Computed values

Crystal & System & Theory & Remark & Molecular adsorption energy (negative if bound) [eV] \\
\hline
amorphous SiO2 with 4.1 OH per nm² & HfI4 adsorbed, 1.45 nm² cell & optB88-vdW//r2SCAN+rVV10 & not checked against measurements; one patch of a glass that a learned potential made; the reference surface relaxed to a lower form; the slab has a lower form & -1.35 \\
bare (100) face of TiN & thiophene adsorbed, A = 1.16 nm² per cell & rev-vdW-DF2//r2SCAN+rVV10 & not checked against measurements & -0.91 \\
a-Al$_{2}$O$_{3}$ with a surface OH coverage of 7.2 per nm² & dichlorobis(cyclopentadienyl)hafnium adsorbed, A = 1.11 nm² per cell & HSE06-D3(BJ)//r2SCAN+rVV10 & not checked against measurements; one patch of a glass that a learned potential made; the slab has a lower form & -1.52 \\
amorphous Si$_{3}$N$_{4}$, surface groups: 4.3 NH$_{2}$/nm² + 4.3 NH/nm² & Mo(CO)6 adsorbed on a full inhibitor layer of benzenethiol (bound by PhSH + NH2* → C6H5S* + NH3; 3.4 per nm²), less one molecule per cell,, A = 1.16 nm² per cell & r2SCAN+rVV10 & not checked against measurements; one patch of a glass that a learned potential made; the slab has a lower form & -0.49 \\
bare Ru(0001) & (cyclopentadienyl)tris(dimethylamido)hafnium adsorbed on a full inhibitor layer of (dimethylamino)trimethylsilane (bound by SiMe3(NMe2) → SiC5H14N* + ½ H2; 1.9 per nm²), 1.57 nm² cell & rev-vdW-DF2//r2SCAN+rVV10 & not checked against measurements & -0.08 \\
a-HfO$_{2}$ with a surface OH coverage of 6.7 per nm² & (cyclopentadienyl)tris(dimethylamido)hafnium adsorbed on a full inhibitor layer of methanesulfonic acid (bound by MeSO3H + OH* → CH3SO3* + H2O; 4.2 per nm²), less one molecule per cell,, A = 1.19 nm² per cell & optB88-vdW//r2SCAN+rVV10 & not checked against measurements; one patch of a glass that a learned potential made; the reference layer relaxed to a lower form & -1.13 \\
bare Cu(111) & tetrakis(dimethylamido)hafnium adsorbed on a full inhibitor layer of 1,3-dimethylimidazol-2-ylidene (bound by IMe → C5H7N2* + ½ H2; 3.4 per nm²), less one molecule per cell,, 1.48 nm² cell & optB88-vdW//r2SCAN+rVV10 & not checked against measurements & -1.21 \\
bare Mo(110) & H2 adsorbed on a full inhibitor layer of benzenethiol (bound by PhSH → C6H5* + S* + ½ H2; 2.0 per nm²), 1.54 nm² cell & optB88-vdW//r2SCAN+rVV10 & r2SCAN+rVV10 missed its lab check on layers' densities and losses & -0.09 \\
hydroxylated monoclinic ZrO$_{2}$($\bar{1}$11) facet bearing 4.5 bridging OH groups per square nanometer & HfCl4 adsorbed on a full inhibitor layer of trimethoxy(propyl)silane (bound by Si(nPr)(OMe)3 + H* → SiC5H13O2* + CH4O; 2.3 per nm²), A = 1.33 nm² per cell & optB88-vdW//r2SCAN+rVV10 & not checked against measurements; includes a rearrangement of the surface & -0.45 \\
clean W(110) surface & HfCl4 adsorbed on a full inhibitor layer of HCOOH (bound by HCOOH → CHO2* + ½ H2; 7.4 per nm²), less one molecule per cell,, A = 1.48 nm² per cell & optB88-vdW//r2SCAN+rVV10 & not checked against measurements & -1.75 \\
bare C54-TiSi2(001) & tetrakis(dimethylamido)hafnium adsorbed on a full inhibitor layer of butylphosphonic acid (bound by BuPO3H2 → PC4H10O3* + H*; 3.8 per nm²), less one molecule per cell,, 1.57 nm² cell & rev-vdW-DF2//r2SCAN+rVV10 & not checked against measurements; the slab has a lower form & -0.82 \\
clean Si(100)-p(2×2) with buckled dimers & methylsilane adsorbed, A = 1.18 nm² per cell & HSE06-D3(BJ)//r2SCAN+rVV10 & not checked against measurements & -0.73 \\
unpassivated (111)-oriented CoSi$_{2}$ with a terminal Si-Co-Si trilayer & (dimethylamino)trimethylsilane adsorbed, A = 1.10 nm² per cell & RPBE//r2SCAN+rVV10 & not checked against measurements & 0.45 \\
a-TiO$_{2}$ with a surface OH coverage of 4.1 per nm² & MoO2Cl2 adsorbed on a full inhibitor layer of aniline (bound by aniline + OH* → C6H6N* + H2O; 2.7 per nm²), A = 1.46 nm² per cell & rev-vdW-DF2//r2SCAN+rVV10 & not checked against measurements; one patch of a glass that a learned potential made & -1.19 \\
amorphous Si$_{2}$N$_{2}$O (1.7 NH$_{2}$/nm², 3.4 OH/nm², 3.4 NH/nm²) & tetrakis(dimethylamido)hafnium adsorbed, A = 1.18 nm² per cell & optB88-vdW//r2SCAN+rVV10 & not checked against measurements; crowded by its periodic images; one patch of a glass that a learned potential made; the adsorbed molecule has a nearly broken bond; the slab has a lower form & -1.45 \\
a-Ta$_{2}$O$_{5}$ with a surface OH coverage of 4.7 per nm² & tricarbonyl(trimethylenemethane)ruthenium adsorbed on a full inhibitor layer of bis(dimethylamino)dimethylsilane (bound by SiMe2(NMe2)2 + H* → SiC4H12N* + C2H7N; 3.1 per nm²), A = 1.27 nm² per cell & r2SCAN+rVV10 & not checked against measurements; one patch of a glass that a learned potential made; the slab has a lower form & -0.44 \\